double perovskite F₆KRb₂Sc (space group Fm-3m) by r2SCAN meta-GGA => shear modulus G 16 GPa, E 43 GPa
Fe₃MnTa₂ (space group P6₃/mmc) by r2SCAN meta-GGA => shear modulus G 103 GPa, E 261 GPa
Co₂GeSc₆ (space group Immm) by r2SCAN meta-GGA => shear modulus G 44 GPa, E 111 GPa
BBaNaO₃ (space group C2/m) by r2SCAN meta-GGA => shear modulus G 30 GPa, E 78 GPa